Computed values

1. VWFe4Al2 [P4/mmm], 1/1 superlattice: r2SCAN net spin moment 0.11 μB per atom
2. ordered InSe0.5S0.5, sheet, bilayer, one layer rotated by 180°, Se directly above In: PBE+D3(BJ) (remark: doubtful) electron affinity 4.84 eV
3. ZnPbHg2S2Te2 [P3m1], 1/1 superlattice: PBE atomic volume 31.7 A^3/atom
4. Y2MnNiO6 [P-3m1], 2 + 2 superlattice: LDA density 5.539 g/cm^3, mean nearest-neighbour (NN) spacing 1.925 Å, unit cell dimension a 3.480 Å, c lattice constant 22.15 Å, average distance from Mn to its 5 nearest neighbors 1.936 Å, average distance from Ni to its 5 nearest neighbors 1.926 Å
5. BiInSeTe2, sheet: HSE06 (remark: doubtful) electron affinity 4.67 eV
6. CoPdNi2Ge2Si2 [Pmm2], 2/2 superlattice: PBEsol D(E) averaged from about 0.4 eV below to about 0.4 eV above EF 0.283 states/eV per atom
7. WTe2, sheet, two layers, parallel, Te over a hollow: rev-vdW-DF2 (remark: doubtful) electron affinity 3.81 eV
8. TaSTe, sheet, bilayer, one layer rotated by 180°, S directly above Te: PBEsol D(E) averaged from about 0.2 eV below to about 0.2 eV above EF 0.769 states/eV per atom